Simulation summary

formula, space group, functional, result
Br6KLaRb2, "P2_1/c, #14", r2SCAN+rVV10, electron DOS effective mass 37 m₀; conduction band effective density of states Nc at room temperature 5.7e+21 cm⁻³; energy offset of the second conduction band from the first 0.00 eV; effective hole mass 13 m₀; valence band DOS mass 14 m₀; 300 K effective density of valence-band states NV 1.4e+21 cm⁻³
CoIr3, "P6_3/mmc, #194", r2SCAN meta-GGA, average QTAIM charge of Co 0.61 e; average QTAIM charge of Ir -0.20 e
Co2NiIrAl4, R-3m, r2SCAN meta-GGA, elastic tensor component C11 349 GPa; elastic tensor component C12 109 GPa; elastic tensor component C13 88.4 GPa; elastic tensor component C33 377 GPa; elastic tensor component C44 97.6 GPa; elastic tensor component C14 -30.2 GPa
CaCuCmO3Cl, "P4/nmm, #129", HSE06 hybrid DFT, calculated electronic band gap 2.53 eV
TiTaFe2, P4/mmm, r2SCAN meta-GGA, bulk resistivity times mean free path along the axis where the product is largest 10.3 ×10⁻¹⁶ Ω m²; spin polarization of the current 57 %
La2NiO6Os, "R-3, #148", r2SCAN+U, electron DOS effective mass 2.7 m₀; conduction band effective density of states Nc at room temperature 1.1e+20 cm⁻³; gap to the next-higher conduction band in the same spin channel 0.23 eV; energy distance to the bottom of the conduction band of opposite spin 1.15 eV; effective hole mass 5.4 m₀; valence band DOS mass 7.9 m₀
GaS5Y6, "C2/m, #12", r2SCAN meta-GGA, volume per atom 22.0 A^3/atom
Ba3Cu2P4, "C2/m, #12", r2SCAN meta-GGA, optical reflectivity R at 450 nm 35 %; optical reflectivity R at 550 nm 34 %; optical reflectivity R at 633 nm 33 %; optical reflectivity R at 650 nm 33 %
Al4Mo, "Cm, #8", r2SCAN meta-GGA, calculated electronic band gap 0.00 eV
Al3FO4, "Cc, #9", r2SCAN meta-GGA, shear modulus G 124 GPa; Young's modulus E 308 GPa; Poisson's ratio ν 0.25; volumetric mass density 3.81 g/cm^3; bulk modulus (K) 203 GPa; universal anisotropy 0.14
NdRbSSe, "R3m, #160", r2SCAN+rVV10, volume per atom 30.6 A^3/atom
Cu2LaSbSn, "P4/nmm, #129", r2SCAN meta-GGA, n(Sn 5s) per atom summed over filled states 1.4; barycentre of the filled part of the Sn 5s band referenced to the Fermi energy -7.71 eV; n(Sn 5p) per atom summed over filled states 2.9; barycentre of the filled part of the Sn 5p band referenced to the Fermi energy -3.38 eV; n(Sb 5s) per atom summed over filled states 1.5; barycentre of the filled part of the Sb 5s band referenced to the Fermi energy -10.34 eV